Computed values

formula & symmetry & case & theory & remark & E_surf [J m⁻²] & measured \\
\hline
chalcopyrite MgSiAs₂(110) slab & - & 10.5 Å thin film & r2SCAN & doubtful: it includes the strain energy of another functional's geometry & 0.75 & - \\
TiNiSi₄(112̄0) slab & R3̄m & 3.6 Å thin film & PET-OMat-S (machine-learned potential) & - & 1.42 & - \\
Ti₂OS₂(112̄0) slab & P6̄m2 & 10.0 Å thin film & SevenNet-l3i5 (machine-learned potential) & - & 1.06 & - \\
lautite (CuAsS) & - & (010) surface plane, 3.8 Å thin film & PET-MAD-S 1.6 (machine-learned potential) & - & 0.43 & - \\
L11 NiCu(112̄0) slab & - & 7.4 Å thin film & EAM (force field) & - & 2.78 & - \\
Zr₂Ag(001) slab & I4/mmm & 6.1 Å thin film & PET-MAD-S 1.6 (machine-learned potential) & - & 2.55 & - \\
polar orthorhombic ZrO₂(100) slab & - & 10.5 Å thin film & SevenNet-l3i5+D3(BJ) (machine-learned potential) & - & 1.51 & ZrO2 (monoclinic, P21/c): mean surface energy 3.4 J/m² (surface enthalpy, anhydrous surface, averaged over facets, calorimetry on nanoparticles) \\
thortveitite-type Cd₂As₂O₇(110) slab & - & 10.9 Å thin film & MACE-MPA-0 (machine-learned potential) & - & 0.35 & - \\
Al2O3 & R-3 & (11-20) surface, 7.3 Å film & PBE & - & 1.62 & Al2O3 (phase not stated): mean surface energy 0.905 J/m² (face) \\
HfZrO4 & P21/m & (001) surface, 14.3 Å film & SevenNet-l3i5 (machine-learned potential) & doubtful: the cells may differ in a second way, such as a distortion that only some of them made, so their differences needn't come from the stated change & 0.95 & - \\
C54 TiSi₂(001) slab & - & 17.0 Å thin film & r2SCAN & - & 2.00 & - \\
In₂AlP₂Sb(112̄0) slab & P3̄m1 & 5.7 Å thin film & r2SCAN & - & 0.61 & - \\